Calculated properties

Task: estimate the vdW-DF2 result for ZnLi₃ (Fm-3m) (on the lattice of Li3Au).
Answer: softest optical mode frequency at q = 0 (negative if unstable) 140.5 cm^-1

Q: What does PBE give for CuRb₂SbCl₆ (P-3m1) (remark: doubtful: it includes the strain energy of another functional's geometry)?
A: The ΔHf is -1.22 eV atom⁻¹.

Task: estimate the r2SCAN result for Ti₅SiC₆ (P31m).
Answer: ΔHf -0.58 eV atom⁻¹

Q: What does PBEsol give for SrTiO3 (R3m)?
A: The unit cell dimension a is 5.511 Å, the length of lattice vector c is 6.756 Å, the volumetric mass density is 5.143 g/cm^3, the mean distance to the closest neighbouring atom is 2.069 Å and the min. NN distance for Ti is 1.910 Å.
In the lab, SrTiO3 (Pm-3m) shows a density of 5.122 g/cm³ (293 K).